Calculated properties

According to PBEsol, Ni6Si2B (P-62m) has a ΔH_f of -0.5 eV per atom.
According to r2SCAN, NaClO3 (P213, No. 198) has a ΔH_f of -0.7 eV per atom. When it is measured, the formation enthalpy is -365.8 kJ/mol (cubic).
According to r2SCAN+rVV10, Fe4Ir (R-3m) has a ΔH_f of -0.1 eV per atom.
According to r2SCAN0, La2O2(O2) (P21/m, No. 11) (spin polarization neglected) has a ΔH_f of -3.1 eV per atom.
At the PBEsol level, Na2Sr2Ag15 (R-3m, No. 166) shows a ΔH_f of -0.1 eV per atom.
At the r2SCAN level, Cu2InGaSe4 (I-4) shows a ΔH_f of -0.6 eV per atom.
At the r2SCAN level, Fe21Al2B6 (Fm-3m, No. 225) shows a ΔH_f of -0.2 eV per atom.
At the r2SCAN level, LiIr (P-6m2, No. 187) shows a ΔH_f of -0.3 eV per atom.